Computed values

| Formula | Space group | Functional | Electron mobility at 300 K (mean over directions) [cm²/(V s)] | Electron mobility at 300 K (in the basal plane) [cm²/(V s)] | Electron mobility at 300 K (along c) [cm²/(V s)] | Hole mobility at 300 K (mean over directions) [cm²/(V s)] | Hole mobility at 300 K (in the basal plane) [cm²/(V s)] | Hole mobility at 300 K (along c) [cm²/(V s)] |
|---|---|---|---|---|---|---|---|---|
| InAl₂N₃ | I4̄m2, tetragonal | PBEsol on HSE06 bands+SOC | 716.0 | 678.3 | 791.4 | 21.33 | 22.25 | 19.48 |